Calculated properties

Task: estimate the PBEsol+DMFT result for TiSi2 (space group Cmmm).
Answer: largest local d moment surviving at long times in the paramagnet 0.111 Bohr magnetons, maximum equal-time d-shell moment 1.630 Bohr magnetons and quasiparticle mass enhancement 1/Z 1.118

Task: estimate the rev-vdW-DF2 result for SrMnCl4 (space group P2/m) (spins up-up-down).
Answer: largest local magnetic moment (spin contribution) 4.444 Bohr magnetons and E − E(FM start) -0.604 meV per Mn atom

Q: What does HSE06 give for Hf2TaNbCr8 (space group P-4m2)?
A: The V/N is 14 Å^3/atom.

Q: What does r2SCAN+rVV10 give for FeIr4Al3 (space group P4/mmm)?
A: The formation energy from the elements is -0.8 eV atom⁻¹.

Q: What does PBEsol give for NiAgSn2 (space group P21/m)?
A: The formation energy from the elements is -0.1 eV atom⁻¹.

Task: estimate the B1WC result for MgSnSe2 (space group C2/m).
Answer: calculated E_g (direct) 1.406 eV

Q: What does EAM (force field) give for TiCo7 (space group P-6m2)?
A: The G_H is 57.78 GPa, the VRH Young's modulus is 155.8 GPa, the stiffness matrix element C11 is 240.5 GPa, the stiffness matrix element C12 is 146.4 GPa, the stiffness matrix element C13 is 114.6 GPa and the stiffness matrix element C33 is 311.0 GPa.

Task: estimate the HISS result for C6H16O14 (space group P-1) (-0.5% biaxial strain in the (001) plane).
Answer: m_e* 0.68 m_e

Q: What does PBEsol give for Mo2FePt9 (space group P4/mmm) (same cell size and shape as Cr2FePt9) (remark: doubtful)?
A: The net magnetization is 0.2 Bohr magnetons per atom.

Task: estimate the GLLB-SC result for NaSrHgBi (space group F-43m) (-4.5% biaxial strain in the (001) plane).
Answer: m_e* 0.23 m_e

Q: What does evGW@r2SCAN give for K4Cu2PSb (space group Amm2)?
A: The calculated band gap is 2.2 eV.

Q: What does GW (G0W0 from PBEsol) give for Ga2SeS (space group P-6m2)?
A: The calculated band gap is 2.1 eV.

Q: What does MS2 give for Mg6Pt2Ag (space group P-3m1)?
A: The calculated band gap is 0.0 eV.

Q: What does PET-OMAD-S (machine-learned potential) give for Sc4IrAu2Zn (space group R-3m)?
A: The G_H is 40.96 GPa, the VRH Young's modulus is 109.5 GPa, the stiffness matrix element C11 is 181.6 GPa, the stiffness matrix element C12 is 85.44 GPa, the stiffness matrix element C13 is 65.89 GPa and the stiffness matrix element C33 is 203.8 GPa.

Task: estimate the HISS+SOC result for Bi2SbGaSe6 (space group R3m).
Answer: calculated E_g (direct) 0.309 eV

Task: estimate the PBEsol result for Zn4PbTe5 (space group R-3m).
Answer: mean density of states in a window of roughly ±0.2 eV centred on E_F 0.329 states/eV per atom

Task: estimate the PBEsol result for Cu4SnGeTe6 (space group Cm) (-1% uniaxial strain along [010]).
Answer: V/N 27 Å^3/atom

Task: estimate the LDA result for InGa2AlSb4 (space group I-4).
Answer: orientationally averaged effective hole mass (harmonic average) 0.062 m_e

Q: What does PET-OMAD-S (machine-learned potential) give for Sb4As2SeS2 (space group P1) (P1 order)?
A: The aggregate shear-wave velocity V_S is 1.602 km s⁻¹ and the Debye temperature (elastic) is 175.6 K.

Q: What does PBEsol give for Ba2PBr (space group R-3m) (remark: doubtful)?
A: The orientationally averaged effective hole mass (harmonic average) is 1.280 m_e.

Q: What does r2SCAN give for corundum-type In2S3 (applied [11-20]–[1-100] shear of +1.8%)?
A: The orientationally averaged effective hole mass (harmonic average) is 0.699 m_e, the strain energy E_s is 0.664 meV atom⁻¹ and the τ is 0.513 GPa.

Task: estimate the r2SCAN result for Sc2Si3 (space group Immm).
Answer: ρ_calc 3.414 g cm⁻³, ⟨d_NN⟩ 2.560 Å, a 3.725 Å, lattice constant b 5.736 Å, unit-cell edge length c 7.928 Å and average distance from the Si site to its first coordination shell 2.695 Å

Q: What does PET-MAD-S 1.6 (machine-learned potential) give for Al5N2PAs2 (space group Imm2)?
A: The Debye temperature (elastic) is 541.0 K.

Task: estimate the LDA result for NbC (space group P63/mmc) (remark: doubtful: it includes the strain energy of another functional's geometry).
Answer: energy relative to the rock-salt phase 15.74 meV atom⁻¹